Simulation summary

Q: What does DFT (PBEsol) give for triclinic Cs1 Ge2 Pd1 Rb1(10-1) [P-1]?
A: The γ_surf is 0.35 J/m^2.

Task: estimate the GW (G0W0@r2SCAN) result for monoclinic Cl1 Ho1 O4 W1 [C2/m] (remark: 4f levels left out).
Answer: computed band-gap energy 6.08 eV